## orthorhombic ThFe2SiC [Cmcm]
r²SCAN results
maximum on-site magnetic moment: 2.26 Bohr magnetons
μ_0M_s: 0.00 T
magnitude of the spin polarisation of the Fermi-level density of states: 0.00 %
energy by which FM order is favored over the best competing order: -151 meV per magnetic atom

## (001)-oriented triclinic C16TeS2 surface [P-1]
r²SCAN+rVV10 results
surface energy σ: 0.2 J m⁻²

## monoclinic iron selenide FeSe [P2/c]
r²SCAN+rVV10 results
net spin moment: 0.0 μ_B/atom

## Li3Mg2Ni2RuO8 [Cmm2], transition: Néel
HSE06 fit to orders results
paramagnetic Curie temperature θp by energy-mapping analysis with HSE06: -206 K

## trigonal strontium cadmium oxide Sr2CdO3 [P-3m1]
G0W0@HSE06 results
min. Eg^dir (G0W0, HSE06 start): 4.77 eV
difference between the lowest direct and fundamental band gaps (E_dir − Eg) from G₀W₀ on top of HSE06: 0.28 eV

## Ba2MgIrO6 [R-3m]
r²SCAN results
E_form: -2.3 eV per atom

## tetragonal intermetallic Sr3Al8 [I4/mmm]
r²SCAN results
computed bandgap: 0.0 eV

## La2AlWN5 [Ima2]
r²SCAN+rVV10 results
net spin moment: 0.0 μ_B/atom